First-principles data

Crystal; System; Functional; Remark; Reactant-state energy measured from the neutral passivated site and a gas-phase HF molecule at infinite separation [eV]; Energy of the activated complex (ref. charge-neutral passivated site alone and free HF) [eV]; EFS relative to isolated neutral passivated site + HF(g) [eV]; Reaction energy for infinitely separated reactants and products [eV]
near-interface Ge dangling bond with two Si and one Ge back-bonds at SiO₂ on strain-relaxed Si₀.₅Ge₀.₅(001); 0.9 Å into the Si0.5Ge0.5 from interface 1, total charge 0, reaction: Ge-H + HF → Ge-F + H2; HSE06; "one path at one site in one model; not checked against measurements"; -0.08; 1.82; 0.84; -0.16